Q: What does DFT-r2SCAN give for Ir(Pd) Σ11 (113)/[11̄0] symmetric tilt grain boundary, fcc Ir host with Pd at the boundary (A = 0.86 nm² per solute) (remark: this method missed its lab check)?
A: The energy change on moving the solute from a substitutional site in bulk Ir to the most stable segregation site is -0.23 eV.